At the r2SCAN+rVV10 level, orthorhombic BN (Immm) shows an E_form of -1.23 eV/atom. Experiment gives BN (phase not stated) a formation enthalpy of -252.4 kJ/mol (298 K).

At the DFT-r2SCAN level, Sc2Mo3Sn4 (Immm) (wavelength: 250, thickness: 10) shows a lowest of the three principal plasma energies of 0.84 eV and a second-largest principal plasma energy ħω_p as a fraction of the largest of 0.93.

At the DFT-PBE level, cubic YSn3Sb4 (Pm-3m) shows a net magnetization of 0.00 μB/atom.

At the DFT-r2SCAN level, Ag3HgAsO4 (P1) shows a V/N of 15.4 Å³ per atom.